GGA-PBE gives a nanosheet of BiScSeTe2 (+4.8% uniaxial strain along the shortest lattice vector) a calculated smallest direct gap of 0.808 eV.